FeSi2 [P4/mmm], Cr substituting for Fe, 1 in 8 by hybrid DFT (HSE06) → DOS within ~0.4 eV of EF 0.117 states/eV per atom
CaMgPd2Ga2 [P-3m1], substitutional Cu on the Pd site, 1 out of 12 by DFT (PBEsol) → DOS within ~0.4 eV of EF 0.414 states/eV per atom
MgRu4FeGa2 [P4/mmm], substitutional Ge on the Ga site (14-fold site), 1 out of 8 by N12 (remark: not the ground state) → DOS within ~0.4 eV of EF 0.874 states/eV per atom, spin polarisation of the electronic states near the Fermi level 4.18 %, total spin magnetic moment of the cell 9.229 μ_B, maximum site-projected spin moment 2.153 μ_B
VAl12 [Im-3], substitutional Hg on the Al site, 1 out of 24 by DFT (r2SCAN) → DOS within ~0.4 eV of EF 0.505 states/eV per atom
NiIn6 [P4/mmm] by BEEF-vdW → DOS within ~0.4 eV of EF 0.496 states/eV per atom
Nb2CSSe, neutral missing S atom in a sheet, 35-atom supercell by MVS → DOS within ~0.4 eV of EF 0.291 states/eV per atom
TiPd2 [I4/mmm], substitutional Ta on the Pd site, 1 out of 18 by HISS → DOS within ~0.4 eV of EF 0.465 states/eV per atom
Sc3TlB [R-3m] by HISS → DOS within ~0.4 eV of EF 0.589 states/eV per atom
MgLaZn2In [I-4m2] by DFT (PBEsol) → DOS within ~0.4 eV of EF 0.568 states/eV per atom
La2PdZn [P2_1/m], neutral missing La atom (next to 3 Pd and 4 Zn), 32-atom supercell by DFT (PBEsol) → DOS within ~0.4 eV of EF 0.978 states/eV per atom
SrNiCuGa [R3m], substitutional Zn on the Cu site, 1 out of 8 by DFT (PBEsol) → DOS within ~0.4 eV of EF 0.544 states/eV per atom
Ti4TaNb3C8 [C2/m], neutral missing Ti atom (site 1 of 2), 48-atom supercell by DFT (r2SCAN) → DOS within ~0.4 eV of EF 0.260 states/eV per atom
Pu5Os3 [C2/c] by DFT (PBEsol) → DOS within ~0.4 eV of EF 2.882 states/eV per atom, spin polarisation of the electronic states near the Fermi level 76.85 %, maximum site-projected spin moment 4.498 μ_B
beta-CoGa, substitutional Ca on the Ga site, 12.5% Ca-doped by hybrid DFT (HSE06) → DOS within ~0.4 eV of EF 0.189 states/eV per atom
Al3C [R-3m], substitutional Ge on the Al site (12-fold site), 1 out of 21 by DFT (PBEsol) → DOS within ~0.4 eV of EF 0.229 states/eV per atom
Rh2Al2Si [P-3m1] by DFT (r2SCAN) → DOS within ~0.4 eV of EF 0.369 states/eV per atom
TiMo3S2Te6 [Pm], substitutional Bi on the Mo site (next to 2 S and 4 Te), 1 out of 6 by SOGGA11 → DOS within ~0.4 eV of EF 0.617 states/eV per atom
Ti3CrC4 [R-3m], substitutional Ta on the Ti site (site 2 of 2), 1 out of 12 by DFT (r2SCAN) (remark: doubtful) → DOS within ~0.4 eV of EF 0.332 states/eV per atom, spin polarisation of the electronic states near the Fermi level 50.60 %, total spin magnetic moment of the cell 7.007 μ_B, maximum site-projected spin moment 1.892 μ_B
4H(a)-TaSe2 by optPBE-vdW → DOS within ~0.4 eV of EF 0.676 states/eV per atom
WSnS3Te [Imm2] by vdW-DF2 → DOS within ~0.4 eV of EF 0.352 states/eV per atom
Y7Au2Te2 [Imm2] by hybrid DFT (HSE06) → DOS within ~0.4 eV of EF 0.672 states/eV per atom
Sc3HfAl8 [Cm], neutral Hf-on-Al antisite defect (site 2 of 4), 36-atom supercell by HSE12s → DOS within ~0.4 eV of EF 0.447 states/eV per atom
Ba5Sn2Bi [I4/mcm] by DFT-LDA → DOS within ~0.4 eV of EF 0.461 states/eV per atom
Zr3RuRh2 [P4/mmm], neutral Rh-on-Ru antisite defect, 24-atom supercell by DFT (r2SCAN) → DOS within ~0.4 eV of EF 0.806 states/eV per atom
Ca3MgPd8 [R3m], substitutional Ti on the Ca site (next to 3 Ca, 1 Mg and 12 Pd), 1 out of 12 by HISS → DOS within ~0.4 eV of EF 0.344 states/eV per atom, spin polarisation of the electronic states near the Fermi level 4.93 %, total spin magnetic moment of the cell 1.758 μ_B, maximum site-projected spin moment 1.279 μ_B
Ti3WAl2 [P4/mmm], substitutional Re on the W site, 1 out of 4 by DFT (PBEsol) → DOS within ~0.4 eV of EF 0.720 states/eV per atom
ZrW13B14 [C2] by r2SCAN+SOC → DOS within ~0.4 eV of EF 0.348 states/eV per atom
YCu6O8 [Fm-3m], neutral missing O atom, 60-atom supercell by DFT (r2SCAN) → DOS within ~0.4 eV of EF 0.438 states/eV per atom
W8Mo [I4/mmm], neutral Mo-on-W antisite (next to 2 Mo and 6 W), 27-atom cell by hybrid DFT (HSE06) → DOS within ~0.4 eV of EF 0.385 states/eV per atom
Zr4Ti3N7 [P-1], neutral Ti-on-Zr antisite defect (site 1 of 2), 28-atom supercell by AM05 → DOS within ~0.4 eV of EF 0.403 states/eV per atom
TaW3S5Te3 [Pm] by r2SCAN-L → DOS within ~0.4 eV of EF 0.398 states/eV per atom
FeZnO3 [R-3], substitutional Ga on the Zn site, 1 out of 8 by DFT (r2SCAN) (remark: doubtful: the cells may differ in a second way, such as a distortion that only some of them made, so their differences needn't come from the stated change) → DOS within ~0.4 eV of EF 0.230 states/eV per atom